{"compound": "•N≡Ga3 dangling bond with the N replaced by O, near the interface of Si3N4 on polar-face GaN", "system": "1.1 Å into the GaN from interface 2, the N face, (000-1), of GaN against Si3N4", "method": "HSE06 hybrid DFT", "remark": "one site in one model", "net spin moment (charge state +1) [μB]": 1, "length of the O atom's shortest bond, to Ga (charge state +1) [Å]": 1.869, "intrinsic atomic orbital (IAO) charge of the O atom (charge state +1) [e]": -0.75, "largest Hirshfeld spin of one atom, on N (charge state +1) [μB]": 0.75}
{"compound": "carbon vacancy close to the interface between an Al2O3 overlayer and 4H-SiC(0001)", "system": "1.4 Å into the 4H-SiC from interface 1, the Si face, (0001), of 4H-SiC against Al2O3, at a site bonded to 4 Si", "method": "HSE06 hybrid DFT", "remark": "one site in one model; the defect moves or rebonds away from this site", "net spin moment (charge state +2) [μB]": 0.00, "shortest distance across the vacancy, Si-Si (charge state +2) [Å]": 3.12}
{"compound": "C on O's site with added H near the interface of amorphous HfO2 on amorphous InGaZnO4", "system": "3.1 Å into the amorphous InGaZnO4 from interface 1", "method": "HSE06 hybrid DFT", "remark": "one site in one model; the passivant doesn't stay bonded at the defect", "net spin moment (charge state -1) [μB]": 0.00}
{"compound": "one Cl atom on free-standing monolayer 1H-MoS2 with one S vacancy in the upper face", "system": "where it lands from above", "method": "HSE06-D3(BJ) on r2SCAN+rVV10 geometries", "net spin moment [μB]": 1, "calculated gap between the filled and empty levels at Γ (in a periodic sheet of 80 atoms) [eV]": 1.05}
{"compound": "a Ga dangling bond (backed by two As and one O) with added Cl near the interface of Al2O3 on Ga-terminated GaAs(001)", "system": "0.7 Å into the GaAs from interface 1, the upper cation-terminated (001) face of GaAs against Al2O3", "method": "HSE06 hybrid DFT", "remark": "one site in one model; the passivant also bonds to other atoms", "net spin moment (charge state 0) [μB]": 0.00, "length of the Cl atom's shortest bond, to Ga (charge state 0) [Å]": 2.308, "intrinsic atomic orbital (IAO) charge of the Cl atom (charge state 0) [e]": -0.17}
{"compound": "H_i in the interface region of HfO2 on Ga-terminated GaAs(001)", "system": "0.1 Å into the GaAs from interface 2, the lower cation-terminated (001) face of GaAs against HfO2, bonded to 1 O at charge +1, bonded to 1 Ga + 1 Hf at charge -1", "method": "HSE06 hybrid DFT", "remark": "one site in one model; the H stays a proton, with its electrons on the stack's own atoms", "net spin moment (charge state 0) [μB]": 1, "length of the H atom's shortest bond, to O (charge state 0) [Å]": 0.969, "intrinsic atomic orbital (IAO) charge of the H atom (charge state 0) [e]": 0.37, "largest Hirshfeld spin of one atom, on Ga (charge state 0) [μB]": 0.37}
{"compound": "O vacancy with added H and Cl near the interface of Si4O5N2 on Si(001)", "system": "0.3 Å into the amorphous Si4O5N2 from interface 1", "method": "HSE06 hybrid DFT", "remark": "one site in one model", "net spin moment (charge state +1) [μB]": 1, "largest Hirshfeld spin of one atom, on Si (charge state +1) [μB]": 0.56}
{"compound": "V_N carrying 2 extra H atoms near the SiO2 interface with the polar faces of Al0.25Ga0.75N", "system": "1.3 Å into the Al0.25Ga0.75N from interface 1, the metal face, (0001), of Al0.25Ga0.75N against SiO2", "method": "HSE06 hybrid DFT", "remark": "one site in one model; the passivant doesn't stay bonded at the defect; the defect moves or rebonds away from this site; its depth differs with its charge", "net spin moment (charge state +2) [μB]": 1, "largest Hirshfeld spin of one atom, on Ga (charge state +2) [μB]": 0.43}
{"compound": "one H2 molecule on free-standing monolayer 1H-WS2 with a vacancy of one W and three of its S neighbours (cut from the upper face)", "system": "dissociated and chemisorbed", "method": "r2SCAN+rVV10", "remark": "the defect has reconstructed, with an atom moved to another site; one such state, which may not be the lowest", "net spin moment [μB]": 0.00}
{"compound": "interstitial H near the interface of amorphous Al2O3 on SnO(001)", "system": "0.0 Å into the SnO from interface 1, bonded to 1 O at charge +1, bonded to 1 Sn at charge -1", "method": "HSE06+D3(BJ)", "remark": "one site in one model; the H stays a proton, with its electrons on the stack's own atoms", "net spin moment (charge state 0) [μB]": 1, "length of the H atom's shortest bond, to O (charge state 0) [Å]": 0.975, "intrinsic atomic orbital (IAO) charge of the H atom (charge state 0) [e]": 0.39, "largest Hirshfeld spin of one atom, on Sn (charge state 0) [μB]": 0.26}
{"compound": "SiO2 on Si(001) (model 2)", "system": "Si dangling bond (backed by three Si, a centre of the Pb family) with added F near the interface, 1.3 Å into the Si from interface 2", "method": "HSE06 hybrid DFT", "remark": "one site in one model", "net spin moment (charge state 0) [μB]": 0.00, "length of the F atom's shortest bond, to Si (charge state 0) [Å]": 1.625, "intrinsic atomic orbital (IAO) charge of the F atom (charge state 0) [e]": -0.55}
{"compound": "substitutional Al on the S site in freestanding 1T-HfS2 monolayer", "method": "HSE06 hybrid DFT", "remark": "such sites, shapes and spins missed their lab check", "net spin moment (charge +2) [μB]": 1, "distance from the Al atom to its nearest neighbour, S (charge +2) [Å]": 2.47, "height of the Al atom above the sheet's outer atomic plane (charge +2) [Å]": 0.72, "Bader charge of the Al atom (charge +2) [e]": 0.68, "net spin moment (charge +1) [μB]": 0.0, "distance from the Al atom to its nearest neighbour, S (charge +1) [Å]": 2.54}
{"compound": "O-vacancy defect with NH added, near the a-HfO2/a-SiO2 heterointerface", "system": "1.2 Å into the amorphous HfO2 from interface 1", "method": "HSE06 hybrid DFT", "remark": "one site in one model; the passivant doesn't stay bonded at the defect; the defect moves or rebonds away from this site", "net spin moment (charge state +4) [μB]": 2, "largest Hirshfeld spin of one atom, on O (charge state +4) [μB]": 0.85}
{"compound": "N added to a regular Si-Si bond near the interface of SiO2 on Si-strained Si0.75Ge0.25(001)", "system": "1.6 Å into the Si0.75Ge0.25 from interface 1", "method": "HSE06 hybrid DFT", "remark": "one site in one model; its rebonding leaves an atom further out short of a bond", "net spin moment (charge state 0) [μB]": 1, "length of the N atom's shortest bond, to Si (charge state 0) [Å]": 1.724, "intrinsic atomic orbital (IAO) charge of the N atom (charge state 0) [e]": -1.10, "largest Hirshfeld spin of one atom, on Ge (charge state 0) [μB]": 0.34}
{"compound": "an adatom of Cl on free-standing monolayer MoS2 (2H) under 4% biaxial tension", "method": "HSE06 hybrid DFT", "remark": "such sites, shapes and spins missed their lab check", "net spin moment (charge +1) [μB]": 0.0, "distance from the Cl atom to its nearest neighbour, S (charge +1) [Å]": 2.00, "height of the Cl atom above the sheet's outer atomic plane (charge +1) [Å]": 1.86, "Bader charge of the Cl atom (charge +1) [e]": -0.15, "net spin moment (charge 0) [μB]": 1, "distance from the Cl atom to its nearest neighbour, S (charge 0) [Å]": 2.44}
{"compound": "near-interface V_Ga at the Al2O3/In0.5Ga0.5As(001) interface, As-terminated", "system": "2.4 Å into the In0.5Ga0.5As from interface 2, the lower As-terminated (001) face of In0.5Ga0.5As against Al2O3, at a site bonded to 4 As", "method": "HSE06 hybrid DFT", "remark": "one site in one model; the defect moves or rebonds away from this site", "net spin moment (charge state +3) [μB]": 0.00, "shortest distance across the vacancy, As-As (charge state +3) [Å]": 2.43}
{"compound": "Sn on Ga's site with added H near the interface of amorphous Al2O3 on β-Ga2O3(-201)", "system": "7.0 Å into the β-Ga2O3 from interface 1", "method": "HSE06 hybrid DFT", "remark": "one site in one model; its depth differs with its charge", "net spin moment (charge state +2) [μB]": 0.00}
{"compound": "Mg on Ga's site with added H near the interface of pseudomorphic Al0.25Ga0.75N on GaN(0001)", "system": "3.7 Å into the GaN from interface 1, the Ga face, (0001), of GaN against Al0.25Ga0.75N", "method": "HSE06 hybrid DFT", "remark": "one site in one model", "net spin moment (charge state 0) [μB]": 0.00}
{"compound": "an O vacancy with added H near the interface of amorphous ZrO2 on amorphous Al2O3", "system": "0.6 Å into the amorphous ZrO2 from interface 1", "method": "HSE06 hybrid DFT", "remark": "one site in one model", "net spin moment (charge state 0) [μB]": 1, "length of the H atom's shortest bond, to Zr (charge state 0) [Å]": 2.070, "intrinsic atomic orbital (IAO) charge of the H atom (charge state 0) [e]": -0.27, "largest Hirshfeld spin of one atom, on Zr (charge state 0) [μB]": 0.36}
{"compound": "Ag on Mo's site in free-standing monolayer 2H-MoSe2", "method": "HSE06 hybrid DFT", "remark": "the spin is unsure; may be a broken-symmetry spin state; such sites, shapes and spins missed their lab check", "net spin moment (charge -2) [μB]": 1}
{"compound": "an O vacancy near the interface of Al2SiO5 on GaN(0001)", "system": "3.7 Å into the amorphous Al2SiO5 from interface 2, the N face, (000-1), of GaN against Al2SiO5, at a site bonded to 1 Al + 1 Si", "method": "HSE06 hybrid DFT", "remark": "one site in one model", "net spin moment (charge state +1) [μB]": 1, "shortest distance across the vacancy, Si-Al (charge state +1) [Å]": 4.49, "largest Hirshfeld spin of one atom, on Si (charge state +1) [μB]": 0.61}
{"compound": "one Ar atom on free-standing monolayer 1H-MoS2 with a vacancy of one Mo and three of its S neighbours (cut from the upper face)", "system": "in its physisorption well on the way out below", "method": "r2SCAN+rVV10", "remark": "the defect has reconstructed, with an atom moved to another site", "net spin moment [μB]": 0.00}
{"compound": "a Ga dangling bond (backed by three N) with added S near the interface of SiO2 on the polar faces of GaN", "system": "0.7 Å into the GaN from interface 1, the Ga face, (0001), of GaN against SiO2", "method": "HSE06 hybrid DFT", "remark": "one site in one model; the passivant doesn't stay bonded at the defect; the defect moves or rebonds away from this site; its rebonding leaves an atom further out short of a bond; its depth differs with its charge", "net spin moment (charge state +5) [μB]": 0.00, "length of the S atom's shortest bond, to O (charge state +5) [Å]": 1.520, "intrinsic atomic orbital (IAO) charge of the S atom (charge state +5) [e]": 1.72}
{"compound": "one He atom on free-standing monolayer 1H-MoS2 with a vacancy of one Mo and three of its S neighbours (cut from the upper face)", "system": "at the transition state for passing through", "method": "RPBE-D3(0) on r2SCAN+rVV10 geometries", "remark": "the defect has reconstructed, with an atom moved to another site", "net spin moment [μB]": 0.00}